First-principles data

Calculations on the initial uptake of (1,3-cyclohexadiene)(p-cymene)ruthenium with no inhibitor on Cu2O(100) with 5.6 bridging OH per nm² (a model of copper's native oxide) versus amorphous SiO2 with 4.1 OH per nm² (precursor at 10 Pa) with transition-state theory on rev-vdW-DF2//r2SCAN+rVV10 (no better than guessing on published processes) (remark: this method missed its lab check on sticking probabilities; first steps on ideal surfaces, not a film's selectivity; one patch of a glass that a learned potential made; the limits are for a further step that takes 1 s or no time; the slab has a lower form; this approach missed its lab check on selectivity; uptake on SiO2 may be too low; uptake on oxidised Cu is rough) yield a lower bound on log₁₀(r_Cu,ox/r_SiO2) for oxidized Cu at 150 °C of -8.2, a lower bound on log₁₀(r_Cu,ox/r_SiO2) for oxidized Cu at 250 °C of -6.4, a lower bound on log₁₀(r_Cu,ox/r_SiO2) for oxidized Cu at 350 °C of -5.2, a log10(r_ox-Cu/r_SiO2) upper bound (150 °C) of -1.5, a log10(r_ox-Cu/r_SiO2) upper bound (250 °C) of 1.5 and a log10(r_ox-Cu/r_SiO2) upper bound (350 °C) of 2.8.